r2SCAN+rVV10 run on clean W(110), inhibitor layer of iodoethane (bound by EtI → C2H4* + I* + ½ H2), 1.48 nm² supercell (remark: this method missed its lab check on layers' densities and losses; the first product reacted further) finished: saturation coverage (until sites run out or further molecules gain over 1.7 eV less than the first) = 2.7 molecules per nm²
HSE06 ΔSCF on r2SCAN geometries run on amorphous phase of In-Ga-Zn-O with 4:1:1 cation stoichiometry, hydroxyl's O at interstitial H (charge +1) (remark: a learned potential made the glass; without the cell's charged background, about 0.2 eV higher per unit of positive charge; some sites aren't minima in HSE06; some sites include a lasting rearrangement of the glass) finished: core-level O 1s binding-energy shift (relative to its element's mean in the defect-free film, mean over 16 sites) = 1.54 eV, core-level O 1s binding-energy shift (relative to its element's mean in the defect-free film, lowest of 16 sites) = 0.90 eV, core-level O 1s binding-energy shift (relative to its element's mean in the defect-free film, highest of 16 sites) = 2.39 eV, core-level O 1s binding-energy shift (relative to its element's mean in the defect-free film, mean over the 3 sites where it's bonded to 2 In) = 1.15 eV, core-level O 1s binding-energy shift (relative to its element's mean in the defect-free film, mean over the 5 sites where it's bonded to 2 In and 1 Zn) = 1.56 eV, core-level O 1s binding-energy shift (relative to its element's mean in the defect-free film, mean over the 5 sites where it's bonded to 3 In) = 1.74 eV
transition-state theory on ωB97M-V//r2SCAN+rVV10 with a CCSD(T) cluster correction run on stepped H-covered Si(001)-(2×1) with SB steps of the nonrebonded type, reaction SiHCl(g) + H* → SiH2Cl* (insertion in a surface bond) at a surface Si atom at a step's edge, 4.73 nm² surface cell (remark: not checked against measurements) finished: log10 of the rate constant of crossing the barrier in s⁻¹ (from the adsorbed state, 800 °C) = 11.5, log10 of the rate constant of crossing the barrier in s⁻¹ (from the adsorbed state, 1000 °C) = 11.7
LAK on r2SCAN geometries run on a-InGaZnO₄ at a low density of 5.24 g/cm³, In atom (bonded to 6 O; 3.88 Å from the defect) at interstitial H (charge +1; as a hydroxyl; nearest metals Zn at 2.5 Å, Zn at 2.6 Å, Zn at 2.6 Å, In at 2.7 Å and In at 3.2 Å) (remark: such values missed their lab check, which had only other elements; a learned potential made the glass; includes a lasting rearrangement of the glass) finished: quadrupole coupling C_Q of ¹¹⁵In = 293 MHz
rev-vdW-DF2 on r2SCAN+rVV10 geometries run on amorphous SiOₓ with x = 1.75 (modelled as Si40O70), one H2O molecule, at one cell's bottleneck, in a ring of 7 Si and 5 O atoms, centred 1.97 Å from the nearest atom of the undisturbed glass, closest contact H to O 2.16 Å (remark: not checked against measurements; the glass is a bond-switching model) finished: barrier to permeation (highest point of the easiest path through the glass, relative to the free gas) = 0.56 eV, barrier to diffusion (highest point of the easiest path through the glass, relative to the lowest site) = 1.15 eV
ωB97M-V//ωB97X-D3(BJ) run on Cl⁻ + WCl₃(OH)⁺ ion-pair channel of gas-phase WCl₄(OH) under electron impact (remark: not checked against measurements) finished: thermochemical threshold energy at 0 K = 7.28 eV
scalar-relativistic Hartree-Fock run on neutral Kr atom interacting with a neutral In atom in vacuum, lowest-lying state found, measured from the free-atom dissociation limit (remark: not checked against measurements) finished: interaction energy (0.3 Å apart) = 10517.7 eV, interaction energy (0.35 Å apart) = 7159.8 eV, interaction energy (0.4 Å apart) = 5067.0 eV, interaction energy (0.45 Å apart) = 3567.2 eV, interaction energy (0.5 Å apart) = 2584.8 eV, interaction energy (0.6 Å apart) = 1473.6 eV
r2SCAN ΔSCF on r2SCAN+rVV10 geometries run on hydroxylated (111) surface of bixbyite-type Y₂O₃ with a bridging OH coverage of 3.1 nm⁻², Cl atom (in Cl3Hf; bonded to Hf, and to Y of the surface; accepting an H bond from O) of the adsorbed product of the step O-H* + HfCl4 → O-HfCl3* + HCl, coverage = 0.52/nm2 (remark: its lab check passed, but had no case like this; the product may have lower forms) finished: core-level Cl 2p3/2 binding energy (from the vacuum level of the adsorbate-free surface, calibrated to one measured line) = 202.16 eV
PBE0-D3(BJ)//ωB97X-D3(BJ) run on the gas-phase dissociative electron attachment e⁻ + MoMeF5 → MoF5⁻ + CH3 (remark: not checked against measurements) finished: thermochemical threshold energy at 0 K = -2.14 eV
rev-vdW-DF2//r2SCAN+rVV10 run on Si₀.₅Ge₀.₅(100) 2×1 with a single H bonded to each dimer atom, etch step (*Ge)(*GeH)(*Si)SiH + HF(g) + H2O(g) → (*Ge)(*GeH)(*Si)SiF + H2(g) + H2O(g) (HF replacing H, with H2O as the proton's relay), four-coordinate silicon site, initial bond distances 1.49 Å to hydrogen, 2.36 Å to silicon, 2.40 and 2.45 Å to germanium, 1.22 nm² cell (remark: not checked against measurements; one random arrangement of the alloy) finished: co-adsorption energy of both molecules before reaction (negative if bound) = -0.67 eV, reaction energy (from the separated reactants to the separated products) = -1.00 eV, reaction energy (from the separated reactants to the adsorbed products, before desorption) = -1.34 eV, desorption energy of both gaseous products = 0.34 eV
B2GP-PLYP-D3(BJ)//ωB97X-D3(BJ) run on gaseous GeH3(NiPr2), name: (diisopropylamino)germane (remark: not checked against measurements) finished: vertical ionization energy = 7.74 eV, adiabatic ionization energy = 7.31 eV
r2SCAN+rVV10 run on bare Mo(110), tricarbonyl(cycloheptatriene)molybdenum adsorbed on a full inhibitor layer of butanethiol (bound by BuSH → C4H9S* + ½ H2; 5.9 per nm²), 1.54 nm² cell (remark: not checked against measurements) finished: molecular adsorption energy (negative if bound) = -0.49 eV